Calculated properties

DD-r2SCAN predicts that a complex of a substitutional nitrogen impurity at the oxygen site and a substitutional indium impurity at the hafnium site in monoclinic hafnium oxide [P2_1/c, #14] (energetically preferred configuration in each charge state) (remark: the supercell may bias an open shell's anisotropy; not checked against measurements) has a lowest eigenvalue of the elastic dipole tensor in charge state +1, with the Fermi level at the VBM (positive for lattice expansion) of 2.8 eV, a middle eigenvalue of the elastic dipole tensor, charge state +1, EF at the valence band maximum (positive for lattice expansion) of 6.7 eV and a largest elastic dipole eigenvalue at charge +1, Fermi energy at the valence-band maximum (positive if the lattice expands) of 12.4 eV.
HSE gives La on Hf's site next to Ti on Hf's site in HfZrO4 [Pc] (an ordered alloy, in its lowest form at each charge) (remark: the pair may not be bound; the supercell may bias an open shell's anisotropy; not checked against measurements) a lowest eigenvalue of the elastic dipole tensor in charge state -3, with the Fermi level at the VBM (positive for lattice expansion) of 14.5 eV, a middle eigenvalue of the elastic dipole tensor, charge state -3, EF at the valence band maximum (positive for lattice expansion) of 25.2 eV and a largest elastic dipole eigenvalue at charge -3, Fermi energy at the valence-band maximum (positive if the lattice expands) of 36.3 eV.